DFT results

With r²SCAN, we obtain for Pt on Ge's site in diamond-cubic Ge in Fd-3m (in its lowest form at each charge) a relaxation volume for q = +1, E_F at the VBM of -0.2 Å³, a defect relaxation volume in charge state +1 at E_F = E_CBM of 7.3 Å³, a lower bound over defect orientations of the formation energy change per unit tensile biaxial strain in the (001) plane, charge +1, Fermi level at VBM of -33 meV/%, a (dE_f/dε_∥)_max over orientations, (001) biaxial strain, tension positive, q = +1, E_F = E_VBM of 45 meV/%, a dE_f/dε for uniaxial stress ∥ [110] (ε > 0 in tension, q = +1, E_F = E_VBM, min. over orientations) of -49 meV/% and a maximum strain derivative of the defect formation energy over orientations, uniaxial tension along [110], charge state +1, Fermi level at the VBM of 22 meV/%.

With DD-r²SCAN, we obtain for a nearest-neighbor Zn_Al–Zn_Al pair in sapphire (Al2O3) (lowest-energy configuration for each charge state) (remark: not checked against measurements) a relaxation volume for q = -1, E_F at the VBM of 10.5 Å³ and a defect relaxation volume in charge state -1 at E_F = E_CBM of 2.4 Å³.

With HSE, we obtain for a nearest-neighbor B_C–As_Si pair in 4H-SiC (lowest-energy configuration for each charge state) (remark: not checked against measurements) a relaxation volume for q = +1, E_F at the VBM of 6.4 Å³, a defect relaxation volume in charge state +1 at E_F = E_CBM of 6.8 Å³, a rate of change of the formation energy with equibiaxial tensile strain in (001), charge +1, Fermi level at the top of the valence band of -167 meV/%, a dE_f/dε for uniaxial stress ∥ [100] (ε > 0 in tension, q = +1, E_F = E_VBM, min. over orientations) of -113 meV/% and a maximum strain derivative of the defect formation energy over orientations, uniaxial tension along [100], charge state +1, Fermi level at the VBM of -25 meV/%.